Simulation summary

Ca2Sn4Se3S3 (P2/m, #10) | SevenNet-l3i5 (machine-learned potential) | incompressibility 49 GPa
CaIn2I4 (C2/m, #12) | DFT (LDA) | incompressibility 18 GPa
Sr2CN2H2 (P-3m1, #164) | PET-OMat-S (machine-learned potential) | incompressibility 44 GPa
Pd3Cd4 (Immm, #71) | MACE-MPA-0 (machine-learned potential) | incompressibility 84 GPa
antimony(III) iodide (P-31m, #162) | r2SCAN+rVV10 | incompressibility 12 GPa
LiScTaCoCu2Al3 (Pm) | PET-OMat-S (machine-learned potential) | incompressibility 102 GPa
TaSb (P2_13, #198), cell parameters taken from ScSb | PET-OMat-S (machine-learned potential) | incompressibility 62 GPa
Fe2Co7 (P-31m, #162) | MACE-MPA-0 (machine-learned potential) | incompressibility 153 GPa
Fe5Pt4Ni (P4/mmm, #123) | DFT-PBEsol | incompressibility 227 GPa
SrCaCuN (Cmcm, #63) | SevenNet-l3i5 (machine-learned potential) | incompressibility 42 GPa
TiAu2Ag6 (C2/m, #12) | MACE-MPA-0 (machine-learned potential) | incompressibility 91 GPa
TiIr2 (Pnma, #62) | DFT-PBEsol | incompressibility 289 GPa